Simulation summary

substrate-free ZrO2 film 6 cation layers thick, cut parallel to the (101) plane of the tetragonal P42/nmc crystal, indices referred to a 3.6 × 3.6 × 5.2 Å cell, clean surfaces, 1 Be substituting for Zr and 1 O vacancy per 45 Å² surface cell, dopants in the second cation layer from the surface / LDA on r²SCAN+rVV10 geometries (remark: the same calculation in r2SCAN+rVV10 missed its lab check; the doped film is only metastable; the doped film is only metastable with the dopants in the middle) / E_seg of Be from mid-film, negative = favorable: -1.105 eV per Be